## low-density a-InGaZnO4 (ρ = 5.24 g/cm³), O atom (bonded to 2 In and 2 Zn; 3.52 Å from the defect) at an O vacancy (charge 0; the missing O was bonded to 1 In, 2 Ga and 1 Zn; nearest metals Zn at 1.7 Å, Ga at 1.8 Å, Ga at 1.9 Å, In at 2.5 Å and Zn at 3.7 Å)
LAK on r2SCAN geometries results
remark: such values missed their lab check; a learned potential made the glass
quadrupole coupling C_Q of ¹⁷O: -3.20 MHz

## e + MoO2H → O + Mo(O)H+ + 2e (dissociative ionization, gas phase)
r2SCAN-D4//ωB97X-D3(BJ) results
remark: not checked against measurements
thermochemical threshold energy at 0 K: 14.69 eV

## amorphous 4:2:3 indium-gallium-zinc oxide, O atom (bonded to 1 In, 1 Ga and 1 Zn; 3.14 Å from the defect) at an O vacancy (charge +2; the missing O was bonded to 1 In, 1 Ga and 2 Zn; nearest metals Zn at 2.1 Å, In at 2.5 Å, Ga at 2.6 Å, Zn at 2.7 Å and Zn at 3.5 Å)
r2SCAN meta-GGA results
remark: not checked against measurements; a learned potential made the glass; includes a lasting rearrangement of the glass; without the cell's charged background, about 0.2 eV higher per unit of positive charge; with the core hole its sign may differ
initial-state O 1s binding-energy shift (relative to its element's mean in the defect-free film): 0.49 eV
initial-state O 1s binding-energy shift (relative to the same atom without the defect): 0.22 eV

## intermediate in the gas-phase oxidative addition of H2 to Co(CH2CHCH2)(CO)2 to give CoH2(CH2CHCH2)(CO)2, singlet, with both the old and the new bonds
ωB97X-D3(BJ) results
entropy at 298 K and 1 bar relative to the separated reactants: -117.4 J/(mol K)
total Hirshfeld charge on the first reactant's atoms: -0.05 e

## amorphous indium-gallium oxide (1:5 In:Ga), O atom (neighbours Ga at 1.87 Å (which has 4 O), Ga at 1.89 Å (4 O), In at 2.11 Å (5 O); 2.23 Å from the defect) at an O vacancy (charge 0; the missing O was bonded to 3 Ga; nearest metals Ga at 1.5 Å, Ga at 1.6 Å, Ga at 2.3 Å, In at 3.1 Å and Ga at 3.4 Å)
LAK on r2SCAN geometries results
remark: such values missed their lab check; a learned potential made the glass
quadrupole coupling C_Q of ¹⁷O: 5.30 MHz
field-gradient asymmetry η: 0.73

## outward hydrogen transport at the (111)-oriented rhodium surface, 1.8 H atoms/nm², from its most stable site up to 2.15 Å deep to that on the surface, no tunneling
rev-vdW-DF2 + harmonic transition-state theory results
log10 of the rate constant in s⁻¹ (200 °C): 12.4
log10 of the rate constant in s⁻¹ (300 °C): 12.5
log10 of the rate constant in s⁻¹ (400 °C): 12.6

## dissociation of adsorbed SiHI3 into SiI3* and H* on Si-terminated NbSi2(10-12)
RPBE//rev-vdW-DF2 results
remark: not checked against measurements; an adsorbate has partly split
reaction energy (each species adsorbed separately): -0.64 eV

## the aqueous oxidation of the Ge-Ge bond of GeH2(OH)-GeH3 (a cluster model of germanium) by peracetic acid, 3 further explicit waters, etchant at 1 mol/L, multistep oxidation
PBE0-D3(BJ)/SMD//B3LYP-D4 results
remark: this method missed its lab check
Gibbs energy of the reactant complex relative to the separated reactants (25 °C): 17.9 kJ/mol
Gibbs energy of the first transition state relative to the separated reactants (Ge-O forms and 4 H transfers, 25 °C): 72.9 kJ/mol
Gibbs energy of the intermediate relative to the separated reactants (adduct, 25 °C): 23.3 kJ/mol
Gibbs energy of the second transition state relative to the separated reactants (Ge-O forms, Ge-Ge breaks, O-O breaks and 4 H transfers, 25 °C): 91.4 kJ/mol
Gibbs energy of the product complex relative to the separated reactants (25 °C): -347.5 kJ/mol

## bare W(110), reaction Mo(CO)6 → Mo(CO)5* + CO* at a full inhibitor layer of butyl(dimethylamino)dimethylsilane (bound by SiMe2(nBu)(NMe2) → SiC8H20N* + ½ H2; 2.0 per nm²), less one molecule per cell,, 1.48 nm² cell
r2SCAN+rVV10 results
remark: not checked against measurements
reaction energy (from the separated reactants to the adsorbed products): -5.74 eV

## tetragonal As2BaCu2 (I4/mmm), r2SCAN structure
HSE06 + Boltzmann transport with a constant mean free path results
remark: not checked against measurements
transverse orbital magnetoresistance Δρ/ρ (averaged over three axes, with field times mean free path at 100 T nm): 1.1 %
transverse orbital magnetoresistance Δρ/ρ (averaged over three axes, with field times mean free path at 1000 T nm): 32 %
longitudinal orbital magnetoresistance Δρ/ρ (averaged over three axes, with field times mean free path at 100 T nm): 0.34 %
longitudinal orbital magnetoresistance Δρ/ρ (averaged over three axes, with field times mean free path at 1000 T nm): 8.8 %

## a-SiO2 (1 OH per 6 Si, Si36O75H6 supercell), one CH4 molecule, at one cell's lowest site, centred 3.13 Å from the nearest atom of the undisturbed glass, closest contact H to O 2.43 Å
r2SCAN on r2SCAN+rVV10 geometries results
remark: not checked against measurements; the glass is a bond-switching model
solution energy (from the free gas, negative if bound): 0.00 eV

## wurtzite-structure AlN containing 33.3 at.% calcium and 16.7 at.% vanadium relative to total cations, stress-free, one quasi-random Al24Ca16V8N48 cell
r2SCAN+rVV10 results
volume per cation site: 25.48 Å³
c/a ratio: 1.606
mean internal parameter u: 0.3893

## tetragonal AsNb (I4_1md), self-supporting film (orientation (100), thickness 0.69 nm), 4 atomic layers, with 2.4 H atoms/nm² adsorbed in an ordered layer on the top face
RPBE on rescaled r2SCAN geometries results
remark: this method missed its lab check on elements' work functions
work function (mean of the top and bottom faces): 4.34 eV

## α-cristobalite SiO2(101) with 4.9 single silanols per nm², surface O atom (bonded to Si, and to Mo of the adsorbate; 0.4 Å below the adsorbate-free surface's top heavy atom) beside the adsorbed product of the step O-MoCl4* + N2H4 → O-MoCl3(NHNH2)* + HCl (earlier: MoCl5 binds at O-H and loses Cl as HCl), coverage 0.61 per nm²
r2SCAN+rVV10 results
remark: the product may have lower forms
bond length O-Si: 1.63 Å
bond length O-Mo (to the adsorbate): 1.86 Å

## silicon vacancy defect on the (010)-oriented surface of CrB-type ZrSi terminated by Si atoms, ideal cut, lowest-energy termination
r2SCAN meta-GGA results
remark: not checked against measurements
Vineyard attempt frequency (across [001]): 8.8 THz
magnitude of the saddle's imaginary frequency (across [001]): 4.2 THz

## hafnon (HfO4Si), B at an interstitial site (B_i), in the lowest form on its migration path
r2SCAN meta-GGA results
remark: a rival form or path lies close; not checked against measurements
lowest principal value of the elastic dipole (positive if it expands the crystal) (charge -1, Fermi level at the valence band top): 8.1 eV
middle principal value of the elastic dipole (positive if it expands the crystal) (charge -1, Fermi level at the valence band top): 20.8 eV
highest principal value of the elastic dipole (positive if it expands the crystal) (charge -1, Fermi level at the valence band top): 31.2 eV